Computed values

compound; symmetry; system; functional; remark; result; measured
Fe5CoGa2; Pbam; -; r²SCAN; -; energy of the cheapest swap of two unlike atoms 0.06 eV; -
NiCu2Al3; P-3m1; temperature: 1000; PET-MAD; -; difference between the largest and the smallest expansion along the cell's axes, from 300 K to 1000 K, in dynamics under a universal potential 0.2 10⁻⁶/K; -
MgZn2O3; P2_1/c; (0 1 0) facet; r²SCAN; -; ionization potential 5.74 eV; -
aluminum sulfide (Al2S3); I4_1/amd; -; HSE06+D3; -; magnetic moment 0.00 μB/atom; -
TaVO3; R3c; (10-17) surface; r²SCAN; -; surface energy 1.46 J/m2; -
ordered Cd0.8Zn0.2Te; R3m; (11-20) facet; the study of adsorption in HSE06+D4 (starting from r2SCAN+rVV10's structures); -; "adsorption energy of O by HSE06+D4 1.91 eV; adsorption energy of S by HSE06+D4 0.49 eV; adsorption energy of O less that of S by HSE06+D4 1.42 eV"; -
CaFe4P2; P42/mnm; -; r²SCAN; -; "largest atomic moment 2.72 μB; magnetisation 1.25 T; size of the spin polarisation at Fermi level 0.00 %; lead of parallel spins over the best other order 12 meV per magnetic atom"; -
Cs3BiO; Cm; (001) surface; r2SCAN+rVV10; perhaps lowered by a distortion; surface energy 0.25 J/m2; -
ZnAl2O4 spinel; Fd-3m; -; HSE; -; magnetic moment 0.00 μB/atom; -
GdBi3O6; Ia-3; -; r²SCAN; -; formation energy -1.81 eV/atom; -
boron sulfide (B2S3); Ama2; -; optB86b-vdW; -; formation energy -0.41 eV/atom; B2S3 (phase not stated): formation enthalpy -240.6 kJ/mol (298 K)
Sc4Ir3Sn; P4/mmm; -; GGA-PBEsol; -; bulk modulus 148 GPa; -
Bi2HgO4; P-1; -; r2SCAN+rVV10; -; "density 9.33 g/cm³; cohesive energy 3.52 eV/atom"; -
TaPd2; Immm; (0 0 1) facet; r²SCAN; -; work function 4.76 eV; -
FeCo4Al3; Im-3m; -; r²SCAN; -; volume 11.3 Å³/atom; -
LiNbSiO5; P21/c; -; r²SCAN; -; bulk modulus 114 GPa; -